{"formula": "Co-Ag-Zn compound CoAgZn2", "sg": "P4/mmm", "case": "(001) plane strained biaxially by -0.5%", "xc": "GGA-PBE", "mean Fermi velocity [10⁵ m/s]": 4.618}
{"formula": "ordered AlSe0.5S0.5", "sg": "R3m", "case": "pressurized to 1.5 GPa", "xc": "PBE+D3(BJ)", "volume [Å³/atom]": 21.9}